Formula  Method  Relative energy (rutile phase = 0) [meV per atom]
fluorite-type silicon dioxide  PET-OMat-S (machine-learned potential)  1071